Computed values

When monoclinic SbPO4 (P21/m) is calculated with G0W0 from r²SCAN (with r²SCAN's spin-orbit coupling added), the computed lowest direct energy gap at the G0W0 level including spin–orbit interaction is 7.00 eV and the computed difference between the direct and fundamental band gaps (G0W0+SOC) is 0.38 eV.
We ran G0W0 from r²SCAN (with r²SCAN's spin-orbit coupling added) on hexagonal Ba4Nb2O9 (P63/m) and found that its computed lowest direct energy gap at the G0W0 level including spin–orbit interaction is 5.65 eV and its computed difference between the direct and fundamental band gaps (G0W0+SOC) is 0.00 eV.
When triclinic CsSnSeS2 (P-1) is calculated with G0W0 from r²SCAN (with r²SCAN's spin-orbit coupling added), the computed lowest direct energy gap at the G0W0 level including spin–orbit interaction is 3.13 eV and the computed difference between the direct and fundamental band gaps (G0W0+SOC) is 0.23 eV.
When orthorhombic PdSeS (P212121) is calculated with G0W0 from r²SCAN (with r²SCAN's spin-orbit coupling added), the computed lowest direct energy gap at the G0W0 level including spin–orbit interaction is 1.62 eV and the computed difference between the direct and fundamental band gaps (G0W0+SOC) is 0.59 eV.
We ran G0W0 from r²SCAN (with r²SCAN's spin-orbit coupling added) on hexagonal antiperovskite Ba3SbN and found that its computed lowest direct energy gap at the G0W0 level including spin–orbit interaction is 1.41 eV and its computed difference between the direct and fundamental band gaps (G0W0+SOC) is 0.00 eV.
When Rb2LiAlF6 (Fm-3m) is calculated with G0W0 from r²SCAN (with r²SCAN's spin-orbit coupling added), the computed lowest direct energy gap at the G0W0 level including spin–orbit interaction is 12.61 eV and the computed difference between the direct and fundamental band gaps (G0W0+SOC) is 0.00 eV.
When orthorhombic P2O3F4 (Cmcm) is calculated with G0W0 from r²SCAN, the computed lowest direct energy gap at the G0W0 level including spin–orbit interaction is 10.93 eV and the computed difference between the direct and fundamental band gaps (G0W0+SOC) is 0.05 eV.
When trigonal NaLiZnTe2 (P3m1) is calculated with G0W0 from r²SCAN (with r²SCAN's spin-orbit coupling added), the computed lowest direct energy gap at the G0W0 level including spin–orbit interaction is 2.18 eV and the computed difference between the direct and fundamental band gaps (G0W0+SOC) is 0.00 eV.
We ran G0W0 from r²SCAN (with r²SCAN's spin-orbit coupling added) on wurtzite ZnTe (P63mc) and found that its computed lowest direct energy gap at the G0W0 level including spin–orbit interaction is 2.34 eV and its computed difference between the direct and fundamental band gaps (G0W0+SOC) is 0.00 eV.
When Na2CdSiO4 (Pc) is calculated with G0W0 from r²SCAN (with r²SCAN's spin-orbit coupling added), the computed lowest direct energy gap at the G0W0 level including spin–orbit interaction is 5.46 eV and the computed difference between the direct and fundamental band gaps (G0W0+SOC) is 0.11 eV.
When Zn3Te2S (P3m1) is calculated with G0W0 from r²SCAN (with r²SCAN's spin-orbit coupling added), the computed lowest direct energy gap at the G0W0 level including spin–orbit interaction is 1.38 eV and the computed difference between the direct and fundamental band gaps (G0W0+SOC) is 0.00 eV.
When rhombohedral Ba4SnS5 (R-3m) is calculated with G0W0 from r²SCAN (with r²SCAN's spin-orbit coupling added), the computed lowest direct energy gap at the G0W0 level including spin–orbit interaction is 2.79 eV and the computed difference between the direct and fundamental band gaps (G0W0+SOC) is 0.43 eV.
When monoclinic Ba6Y2Al4O15 (P2/c) is calculated with G0W0 from r²SCAN (with r²SCAN's spin-orbit coupling added), the computed lowest direct energy gap at the G0W0 level including spin–orbit interaction is 6.34 eV and the computed difference between the direct and fundamental band gaps (G0W0+SOC) is 0.00 eV.
When defect chalcopyrite CdGa2S4 (I-4) is calculated with G0W0 from r²SCAN (with r²SCAN's spin-orbit coupling added), the computed lowest direct energy gap at the G0W0 level including spin–orbit interaction is 3.69 eV and the computed difference between the direct and fundamental band gaps (G0W0+SOC) is 0.00 eV.
When Sr2CdAs2 (Cmc21) is calculated with G0W0 from r²SCAN (with r²SCAN's spin-orbit coupling added), the computed lowest direct energy gap at the G0W0 level including spin–orbit interaction is 1.37 eV and the computed difference between the direct and fundamental band gaps (G0W0+SOC) is 0.00 eV.
When monoclinic Ba6Sc2Ga4O15 (P2/c) is calculated with G0W0 from r²SCAN (with r²SCAN's spin-orbit coupling added), the computed lowest direct energy gap at the G0W0 level including spin–orbit interaction is 5.74 eV and the computed difference between the direct and fundamental band gaps (G0W0+SOC) is 0.00 eV.
We ran G0W0 from r²SCAN (with r²SCAN's spin-orbit coupling added) on claudetite (As2O3) and found that its computed lowest direct energy gap at the G0W0 level including spin–orbit interaction is 6.16 eV and its computed difference between the direct and fundamental band gaps (G0W0+SOC) is 0.16 eV.
When tetragonal AgZn2InTe4 (I-4) is calculated with G0W0 from r²SCAN (with r²SCAN's spin-orbit coupling added), the computed lowest direct energy gap at the G0W0 level including spin–orbit interaction is 1.24 eV and the computed difference between the direct and fundamental band gaps (G0W0+SOC) is 0.00 eV.
When rhombohedral perovskite BiAlO3 is calculated with G0W0 from r²SCAN (with r²SCAN's spin-orbit coupling added), the computed lowest direct energy gap at the G0W0 level including spin–orbit interaction is 3.96 eV and the computed difference between the direct and fundamental band gaps (G0W0+SOC) is 0.06 eV.
When rhombohedral ordered Hg0.2Cd0.8Te (R3m) is calculated with G0W0 from r²SCAN (with r²SCAN's spin-orbit coupling added), the computed lowest direct energy gap at the G0W0 level including spin–orbit interaction is 0.86 eV and the computed difference between the direct and fundamental band gaps (G0W0+SOC) is 0.00 eV.
When orthorhombic La2Ti2O7 (Cmc21) is calculated with G0W0 from r²SCAN (with r²SCAN's spin-orbit coupling added), the computed lowest direct energy gap at the G0W0 level including spin–orbit interaction is 4.94 eV and the computed difference between the direct and fundamental band gaps (G0W0+SOC) is 0.16 eV.